Computed values

strontium rhodium oxide SrRhO3 [P63/mmc, No. 194]; WC; heat of formation -1.63 eV atom⁻¹